When the (01-18) surface of Tl2InSbSe4 (R-3m) is calculated with r2SCAN, the surface energy is 0.2 J/m2.

When monoclinic platinum vanadium oxide (Pt2VO6) (P2/m) is calculated with r2SCAN+U, the largest atomic magnetic moment is 0.84 μB, the spontaneous magnetization is 0.00 T and the lowest energy among non-FM spin configurations, referenced to FM is -9 meV per magnetic atom.

When cubic hafnium zirconium oxide (HfZr3O8) (P-43m) is calculated with r2SCAN, the D_calc is 7.22 g cm⁻³, the energy relative to the most stable decomposition products is 41 meV per atom and the cohesive energy Ec is 7.56 eV atom⁻¹.

We ran r2SCAN+U on the (01-12) facet of rhombohedral nickel platinum rhodium oxide (NiPtRh2O6) (R3) (remark: may be polar) and found that its surface energy is 1.6 J/m2.

When monoclinic La2Gd2Cu2TiO10 (P21/c) is calculated with r2SCAN+U, with HSE06's ε∞, the static dielectric constant is 126.

We ran r2SCAN on monoclinic intermetallic Fe2CoNi (P2/m) and found that its E_form is -0.1 eV atom⁻¹.

When trigonal indium sulfide (InS) (P-3m1) is calculated with r2SCAN+rVV10 with independent particles and HSE06's gap, at long wavelengths, the Δn(ω→0) in the IPA is 0.150 and the long-wavelength refractive index (IPA) is 2.57.

We ran r2SCAN on hexagonal hafnium cadmium carbide (Hf2CdC) (P63/mmc) and found that its D_calc is 11.41 g cm⁻³, its energy relative to the most stable decomposition products is 17 meV per atom, its cohesive energy Ec is 6.03 eV atom⁻¹ and its DOS at the Fermi level is 0.38 per eV per atom.

When tetragonal HgGa2SiAs4 (I-4) is calculated with r2SCAN+rVV10, the D_calc is 5.99 g cm⁻³, the energy relative to the most stable decomposition products is 53 meV per atom and the cohesive energy Ec is 3.19 eV atom⁻¹.

We ran r2SCAN+rVV10 on tetragonal indium tin telluride (In4SnTe4) (I-4) and found that its G-modulus is 15 GPa and its elastic modulus (E) is 38 GPa.

We ran r2SCAN+rVV10 on tetragonal Sr3Sn2O5S2 (I4/mmm) and found that its net magnetic moment μ is 0.0 μB/atom.

When hexagonal lutetium molybdenum carbide (LuMoC2) (P63/mmc) is calculated with r2SCAN, the D_calc is 10.30 g cm⁻³, the energy relative to the most stable decomposition products is 67 meV per atom, the cohesive energy Ec is 6.64 eV atom⁻¹ and the DOS at the Fermi level is 0.48 per eV per atom.